amorphous InGaZnO4 of low density (5.24 g/cm³), O atom (bonded to 2 Ga and 1 Zn; 2.99 Å from the defect) at an O vacancy holding two H (charge +2; as one H on metal and a hydroxyl; the missing O was bonded to 2 In and 2 Zn; nearest metals In at 2.0 Å, In at 2.2 Å, Zn at 2.2 Å, Zn at 2.3 Å and Ga at 3.4 Å) by HSE06 on r2SCAN geometries (remark: such values missed their lab check; a learned potential made the glass) → ¹⁷O quadrupolar coupling constant C_Q 4.19 MHz